crystal; symmetry; system; functional; result
WTa₄N₅; P6̄m2; -; DFT-LDA; DOS near EF (about ±0.2 eV) 0.237 states/eV per atom
B32 InNa; -; -; DFT (PBEsol); "DOS near EF (about ±0.2 eV) 0.237 states/eV per atom; mean carrier speed at the Fermi energy 7.611 10⁵ m/s"
PdCo₇Fe₂; P3m1; -; DFT (PBE); "DOS near EF (about ±0.2 eV) 1.057 states/eV per atom; near-EF spin polarization -66.47 %; largest local magnetic moment (spin contribution) 2.460 μ_B"
ReMg₄N₄; P4̄3m; -1.5% biaxial strain in the (001) plane; DFT (PBEsol); "DOS near EF (about ±0.2 eV) 0.548 states/eV per atom; near-EF spin polarization 37.95 %; largest local magnetic moment (spin contribution) 1.102 μ_B; E(ε) − E(0) 4.869 meV per atom; direction-averaged in-plane stress σip (positive for tension) -4.117 GPa"